Computed values

At the DFT-PBE level, ZnBeSe2 (space group P3m1) (+4.5% [0001]/[11-20] shear strain) shows a calculated minimum direct energy gap of 2.083 eV. At the WC level, B2 IrLu ((001) biaxial strain, ε = +0.5%) (remark: doubtful) shows a density of states within about 0.2 eV of the Fermi energy of 0.223 states/eV per atom and a ⟨vF⟩ of 2.358 10⁵ m/s. According to PET-MAD-S 1.6 (machine-learned potential), a sheet of MoTe2 (+2% uniaxial strain in its plane, at right angles to a shortest lattice vector, other dimensions held) has a strain energy of 3.574 meV atom⁻¹ and a σ2D (uniaxial, tensile positive) of 1.628 N/m. According to SevenNet-0 (machine-learned potential), NbHfCN (space group P4/mmm) ((001) biaxial strain, ε = +1%) has a lowest optical phonon frequency at Γ (imaginary shown as negative) of 86.14 cm-1. At the SevenNet-l3i5 (machine-learned potential) level, ordered W0.5Mo0.5 (space group R-3m) (at 9 GPa) (remark: doubtful: it relaxed to a cell whose proportions differ from the given one's by over 8%) shows a lowest optical phonon frequency at Γ (imaginary shown as negative) of 53.91 cm-1. At the DFT-r2SCAN level, YLuSi2O7 (space group C2/m) shows a unit cell dimension a of 10.47 Å, a cell length b of 8.912 Å, a cell parameter along the c axis of 6.830 Å, a theoretical density of 5.088 g/cc, an average distance from each atom to its closest neighbor of 1.737 Å and a conventional unit cell angle β of 117.8 °. According to r2SCAN0, SnRb2Cl6 (space group Fm-3m) (in the unit cell of Rb2SnBr6) has a calculated band-gap energy of 5.16 eV. At the DFT-PBE level, MoHfCN (space group R3m) (in the unit cell of TiMoCN) shows an average distance from each atom to its closest neighbor of 2.136 Å and a mean Hf-site bond distance (CN = 6) of 2.172 Å. According to DFT (LDA), ordered Ge0.75Sn0.25 (space group P-3m1) has a volume per atom of 25.5 Å³/atom. According to DFT-PBEsol, Ga3PAs2 (space group Cc) ((010) biaxial strain, ε = +1.5%) has a volume per atom of 22.2 Å³/atom. According to DFT (LDA), MnNiSSe (space group Pmc21) (+1% uniaxial strain along [100], other dimensions held) has a density of states within about 0.2 eV of the Fermi energy of 0.426 states/eV per atom, a near-EF spin polarization of 78.62 % and a largest atomic spin magnetic moment of 3.643 Bohr magnetons. At the DFT (LDA) level, PdAu4Cu3Sn4 (space group C2/m) (at 6 GPa) shows a volume per atom of 16.7 Å³/atom. At the HSEsol level, a 2D slab of CrCl3 (in the unit cell of CrBr3) shows a valence band maximum below the vacuum level of 8.74 eV. At the optB86b-vdW level, In3Ni2 (space group P-3m1) shows a density of states within about 0.2 eV of the Fermi energy of 0.332 states/eV per atom. At the DFT-PBE level, SnHgMn2 (space group Pmmm) (ε_biax = +4.5% in the (100) plane, all other strains zero) shows a density of states within about 0.4 eV of the Fermi energy of 0.714 states/eV per atom, a largest atomic spin magnetic moment of 3.747 Bohr magnetons and an avg. in-plane stress (+ = tension) of 5.396 GPa. At the DFT-HSE06 level, LiVS2 (space group C2/m) shows a largest atomic spin magnetic moment of 1.759 Bohr magnetons. According to SevenNet-0 (machine-learned potential), GaScAu2S4 (space group P-3m1) has an incompressibility of 54 GPa. At the DFT-PBE level, Pt2PdTe3 (space group Cmc21) ((001) biaxial strain, ε = -1%) shows a longest Pd bond length in the first coordination shell of 2.884 Å and a perpendicular strain ε⊥ along the (001) normal of 1.101 %. According to DFT-r2SCAN, Al2Ga2P3Sb (space group Pm) has a volume per atom of 22.3 Å³/atom. According to DFT-r2SCAN, CeTh2O6 (space group Immm) ([001] axis strained uniaxially by +1.6%) (remark: doubtful) has a harmonic mean of the directional hole effective masses of 1.313 m_e. According to DFT-r2SCAN, PbCsBr2Cl (space group P4/mmm) ((100) biaxial strain, ε = +0.8%) has an electron effective mass of 0.24 m_e. According to PW91, AgGaOS (space group Pmm2) (-1.2% biaxial strain in the (010) plane) has a density of states within about 0.2 eV of the Fermi energy of 0.129 states/eV per atom, a strain energy of 2.343 meV atom⁻¹ and an avg. in-plane stress (+ = tension) of -1.748 GPa. At the DFT-r2SCAN level, Co4N (space group Pm-3m) (on the lattice of Mn4N) shows a net magnetic moment μ of 1.35 μB per atom. At the DFT-PBEsol level, Pd5Ca (space group P6/mmm) shows a density of states within about 0.2 eV of the Fermi energy of 0.871 states/eV per atom.